Simulation summary

Calculations on an ordered monolayer of the phosphonic acid C8H19O3P (R-PO(OH)2 → RPO3* + H2, R = octyl) on clean platinum (111) surface with optB88-vdW on rev-vdW-DF2 geometries (remark: not checked against measurements; a small difference, which magnifies errors) yield a ΔE<sub>rxn</sub> per additional molecule for a coverage change from 3.75 to 4.28 nm⁻² (exothermic if negative) of -1.1 eV and a ΔE<sub>rxn</sub> per additional molecule for a coverage change from 4.28 to 5.00 nm⁻² (exothermic if negative) of -0.5 eV. With BEEF-vdW on rev-vdW-DF2 geometries, we obtain for an ordered monolayer of the aminosilane C15H35NOSi (O-H* + R-SiMe2(NMe2) → O-SiMe2R* + HNMe2, R = 11-hydroxyundecyl) on hydroxylated α-Al2O3(0001), with 15.3 bridging OH per nm² (remark: not checked against measurements; a small difference, which magnifies errors) a ΔE<sub>rxn</sub> per additional molecule for a coverage change from 2.04 to 2.56 nm⁻² (exothermic if negative) of -0.4 eV and a ΔE<sub>rxn</sub> per additional molecule for a coverage change from 2.56 to 3.41 nm⁻² (exothermic if negative) of 4.3 eV. Calculations on an ordered monolayer of the phosphonic acid C11H23O3P (R-PO(OH)2 → RPO3H* + H*, R = undec-10-enyl, H* on a surface anion) on bare anatase TiO2(101) with rev-vdW-DF2 (remark: not checked against measurements; a small difference, which magnifies errors) yield a ΔE<sub>rxn</sub> per additional molecule for a coverage change from 2.58 to 3.45 nm⁻² (exothermic if negative) of -2.6 eV.